Simulation summary

Sr₂Mn₄PbSi₃ (Amm2, No. 38) was studied in optB86b-vdW, where its magnetic moment equals 0.8 Bohr magnetons per atom.
Within PBEsol, Hf3Ta3Si4 (Amm2) (-1% uniaxial strain along [100]) is found to have an average volume per atom of 16 Å3/atom.
Within PBEsol+D3, C₂N₂S₂Se (Pnma, No. 62) (under biaxial strain of +3.6% in the (001) plane) is found to have a calculated band-gap energy of 1.9 eV.
Within MGGAC, MgCdHg2Te4 (I-42m) is found to have a mh* (harmonic average over directions) of 0.284 m_e.
Within optB86b-vdW, W₂N₃ (P6₃/mmc, No. 194) is found to have a calculated band-gap energy of 0.0 eV.
Within PBEsol, ZnOsPd₆ (P4/mmm, No. 123) is found to have an average volume per atom of 14 Å3/atom.
K3SiH7 (P4/mbm) was studied in PBEsol, where its ΔHf equals -0.2 eV per atom.
Within r2SCAN, SrSnF6 (R-3m) (remark: doubtful: the cell is unstable against strain in DFT) is found to have an elastic stiffness constant C44 of 16.99 GPa, a Hill-averaged Poisson ratio of 0.384, a speed of sound (longitudinal, polycrystalline) of 4.230 km/s, a transverse sound velocity vt of the polycrystalline aggregate of 1.837 km/s and a Debye temperature from elastic constants of 258.0 K.
ScRuC2 (P4/nmm) was studied in mBEEF, where its ΔHf equals -0.1 eV per atom.
Ta₂OsIr₂NiZn₂ (C2, No. 5) was studied in r2SCAN, where its calculated band-gap energy equals 0.0 eV.
Within HSE06, GeSi₇C₂ (Imm2, No. 44) (under +2.25% shear between [010] and [001]) is found to have a calculated band-gap energy of 0.0 eV.
Within PBEsol, NbMo₂CrN₄ (P3m1, No. 156) (P3m1-ordered, unlike-pair fraction 9%) is found to have a density of states within about 0.4 eV of the Fermi energy of 0.545 states/eV per atom.
Within SevenNet-l3i5 (machine-learned potential), Ti₃SnC (Pm3̄m, No. 221) is found to have a lowest ω_opt(Γ) (< 0 if imaginary) of 150.7 cm^-1.
Within r2SCAN, Ag3Sn2Sb (P4/mmm) is found to have a ΔHf of 0.2 eV per atom.
Within rMS-RPBEl, Fr₃YLu₂S₆ (C2/m, No. 12) is found to have a calculated lowest direct band-gap energy E_dir of 2.800 eV.
FeSnAl (I4mm) was studied in r2SCAN, where its bulk modulus equals 125 GPa.
Pb2Te5 (C2/m) (on the lattice of Sn2Te5) was studied in LAK, where its calculated lowest direct band-gap energy E_dir equals 0.831 eV.
Within PBEsol, RbY₂TlSe₄ (P6̄m2, No. 187) (+2% (112̄0) biaxial strain, out-of-plane dimension fixed) (remark: doubtful) is found to have a me* of 0.68 m_e.
Within LDA, Sn₂BiSbSe₂S₃ (Cm, No. 8) is found to have a 589 nm reflectivity of 56.19 %, an index of refraction n for 589 nm light of 3.997, an Im(ñ) at 589 nm of 3.395, an index of refraction n for 193 nm light of 1.077 and an Im(ñ) at 193 nm of 1.615.
Ag₂SnSTe₂ (P3m1, No. 156) was studied in r2SCAN (remark: without LO-TO splitting), where its highest optical phonon frequency at Γ equals 198 cm^-1.
FePt₅ (Cmmm, No. 65) (alternating spin-up and spin-down (010) planes) was studied in r2SCAN, where its density of states within about 0.4 eV of the Fermi energy equals 0.806 states/eV per atom and its maximum atom-resolved spin moment equals 3.509 μ_B.
Within MS0, ZrTaNbMoS₈ (Cm, No. 8) is found to have a density of states within about 0.4 eV of the Fermi energy of 0.489 states/eV per atom.
Mg4WTe3O16 (C2) (-1% biaxial strain in the (001) plane) was studied in HSE06, where its longest Te–neighbour distance in the first coordination sphere equals 2.012 Å and its lattice strain perpendicular to the (001) planes equals 0.562 %.
Within r2SCAN, AgCuAu₃Sn₃ (P3m1, No. 156) (under biaxial strain of -1.5% in the (101̄0) plane) (remark: doubtful) is found to have a total energy per atom referenced to zero strain of 2.428 meV atom⁻¹.